DFT results

KBaBi (P-62m)
functional: r2SCAN+rVV10
formation energy: -0.88 eV/atom

Nb4NiP (P4/mcc)
functional: DFT (r2SCAN)
spin polarisation of the current, negative for the minority spin: 0.0 %
lowest plasma frequency of any direction: 2.62 eV
highest plasma frequency of any direction: 3.51 eV
resistivity times mean free path: 16.1 10⁻¹⁶ Ω m²
resistivity times mean free path, along the best axis: 11.9 10⁻¹⁶ Ω m²
resistivity times mean free path, along the worst axis: 19.6 10⁻¹⁶ Ω m²

CaSbS2Br (Pnma)
functional: DFT (r2SCAN)
electronic permittivity by r2SCAN: 6.33

Li5Sr4Ta7O24 (R3)
functional: hybrid DFT (HSE06)
computed least direct gap: 4.87 eV

RbCuSe (Cmcm)
functional: hybrid DFT (HSE06)
computed least direct gap: 2.93 eV
density: 3.97 g/cm³
energy above competing phases: 46 meV/atom

Hf6IrAl2 (P-62m)
functional: PET-MAD, Reuss's bound at 300 K, on a structure that the potential relaxed and DFT didn't
Reuss bulk modulus at 300 K by a learned potential: 113.1 GPa

La2GeSiSe (R3m)
functional: DFT (PBEsol)
resistivity at 300 K of a square wire 8 nm wide: 41.9 μΩ cm

YSiTe3 (R-3), temperature: 300
functional: Boltzmann equation in PET-MAD, on a structure that the potential relaxed and DFT didn't
mean lattice thermal conductivity at 300 K by the Boltzmann equation in a learned potential: 3.65 W/(m K)
lattice thermal conductivity in its best direction at 300 K by the Boltzmann equation in a learned potential: 5.15 W/(m K)
lattice thermal conductivity in its worst direction at 300 K by the Boltzmann equation in a learned potential: 0.65 W/(m K)
ratio of the best direction's lattice thermal conductivity to the worst's at 300 K by the Boltzmann equation in a learned potential: 7.96
mean lattice thermal conductivity with one isotope of each element at 300 K by the Boltzmann equation in a learned potential: 3.77 W/(m K)
mean width of the phonons, as a share of their frequency, at 300 K by the Boltzmann equation in a learned potential: 0.8 %

WMo3Se2S6 (P-6m2)
functional: r2SCAN+D4
density-of-states mass of the electrons: 2.61 mₑ
electrons' least distance to the next band, among the states near their edge: 0.00 eV
electron mass in the lightest direction: 0.44 mₑ
electrons' distance to the next band at their edge: 0.00 eV
density-of-states mass of the holes: 1.49 mₑ
holes' least distance to the next band, among the states near their edge: 0.07 eV

2H-BaNiO3 (P63/mmc)
functional: DFT (r2SCAN)
remark: without LO-TO splitting
highest zone-center phonon: 648 cm-1

Zn2NF (Pmc21)
functional: DFT (r2SCAN)
magnetic moment: 0.00 μB/atom

CuMg2SbS4 (R3m)
functional: r2SCAN+rVV10
volume: 19.0 Å³/atom

TaTc (Pm-3m)
functional: linear response in PBEsol
electron-phonon coupling λ: 0.13

TiTeS (P-3m1)
functional: vdW-DF3-opt2
formation energy: -1.03 eV/atom

Na2SrZnSb2 (Pmc21)
functional: DFT (r2SCAN)
volume: 28.0 Å³/atom

AcS3 (P63/m), spin-restricted
functional: DFT (r2SCAN)
computed band gap: 0.00 eV